Computed values

Ta (No. 229), substitutional Ag on the Ta site at the 1/2⟨111⟩ edge dislocation, Burgers vector 1/2⟨111⟩, line along ⟨112⟩, glide plane (110), one defect per 8.0 Å of line / PBEsol / nearest-neighbor distance of Ag in the bulk: 2.88 angstrom / net charge on the silver atom from Löwdin population analysis, in the bulk: 0.66 e